Simulation summary

When a (10-11)-oriented surface of huntite-type yttrium gallium borate (top layer O, then O and B, from the bulk band edges) is calculated with HSE06 hybrid DFT, the ionisation energy is 8.51 eV.
We ran HSE06 hybrid DFT on a (10-11)-oriented surface of Ba5Sb3 (P63/mcm) (top layer half a plane of Ba, then Sb, Ba, BaSb, Ba, Sb, 2 Ba and Sb, from the bulk band edges) and found that its ionisation energy is 2.76 eV.
We ran r2SCAN meta-GGA on a (011)-oriented surface of CdO10Pb6Te (C2221) (top layer O (out of CdO), then 2 Pb (out of Pb2O2), 2 O (out of Pb2O2), PbO, Cd (out of CdO) and O, from the bulk band edges) and found that its ionisation energy is 5.67 eV.
When the (12-1) surface of Ca2MnTaO6 (P21/m) (ending in half a plane of O over half a plane of O and 2 O, from the bulk band edges) is calculated with r²SCAN+U, the ionisation energy is 6.03 eV.